Simulation summary

| Crystal | Space group | Case | Functional | Result |
|---|---|---|---|---|
| Ga₂NiFe₄ | R-3m | +0.75% biaxial strain in the (0001) plane | DFT-PBEsol | lattice parameter along the a axis 4.036 Å; lattice constant c 17.47 Å; density 8.521 g/cc; mean nearest-neighbour distance 2.429 Å; d_min(Fe–first shell) 2.357 Å; longest Fe–neighbour distance in the first coordination sphere 2.904 Å |
| Be₂Cl₃I | Cm | - | HSE06+D3 | lattice parameter along the a axis 12.08 Å; b-axis lattice constant 5.370 Å; lattice constant c 5.731 Å; density 2.477 g/cc; mean nearest-neighbour distance 2.085 Å; β (conventional cell) 115.0 deg |